DFT results

| Formula | Symmetry | Theory | Result |
|---|---|---|---|
| La2CuAg3Sn4 | P-4m2 | DFT-r2SCAN | (ρλ)_max (worst transport axis) 31.8 ×10⁻¹⁶ Ω m² |
| C16H12BrNO | P-1 | r²SCAN+rVV10 | B/G ratio 2.86; P-wave velocity VP 3.33 km s⁻¹; S-wave velocity VS 1.63 km s⁻¹; mean acoustic wave velocity 1.83 km s⁻¹; Debye temperature 253 K; minimum lattice contribution to the thermal conductivity 0.79 W/mK |